First-principles data

| Formula | Symmetry | System | Method | Remark | Result |
|---|---|---|---|---|---|
| rhombohedral ZrAl8C7 | R-3m | Rh at infinite dilution | r²SCAN | it replaces C; with a chemical potential of 0.0 eV for the replaced atom | ΔH_sol (elemental solute reference) 0.61 eV |
| Cu3Al | Pmmn | dilute Sc solute | r²SCAN | it replaces Al; with a chemical potential of -0.69 eV for the replaced atom | ΔH_sol (elemental solute reference) -0.28 eV |
| Mn | I-43m | dilute Sc solute | r²SCAN | it replaces Mn | ΔH_sol (elemental solute reference) -0.59 eV; volume change 6.9 Å³ per solute atom; magnetic moment m of the solute 0.3 μB |
| tetragonal dinickel boride (Ni2B) | I4/mcm | Cu at infinite dilution | r²SCAN | it replaces Ni; with a chemical potential of -0.31 eV for the replaced atom | ΔH_sol (elemental solute reference) 0.22 eV |
| WCo7 | P-6m2 | dilute Si solute | r²SCAN | it replaces W; with a chemical potential of 0.0 eV for the replaced atom | ΔH_sol (elemental solute reference) -1.71 eV |
| hexagonal titanium aluminum carbide 312 (Ti3AlC2) | P63/mmc | dilute substitutional O on the C site | r²SCAN | with a chemical potential of -1.88 eV for the replaced atom | ΔH_sol (elemental solute reference) -5.78 eV |
| hexagonal pentaniobium trisilicide (Nb5Si3) | P63/mcm | Rh at infinite dilution | r²SCAN | it replaces Si; with a chemical potential of -1.37 eV for the replaced atom | ΔH_sol (elemental solute reference) -0.22 eV |
| Hf5Te4 | I4/m | dilute Zn solute | r²SCAN | it replaces Hf; with a chemical potential of -0.25 eV for the replaced atom | ΔH_sol (elemental solute reference) 0.76 eV |